First-principles data

crystal  space group  case  theory  remark  effective activation energy at 300 °C of diffusion by the V vacancy, formation plus migration (along c) [eV]  effective activation energy at 300 °C of diffusion by the Si antisite-vacancy pair, formation plus migration (along c) [eV]
vanadium disilicide  P6_222  Si-rich by 0.2 at.%  RPBE + dilute-defect thermodynamics  the same calculation in r2SCAN missed its lab check on diffusion in compounds; a lower path may exist  4.51  4.20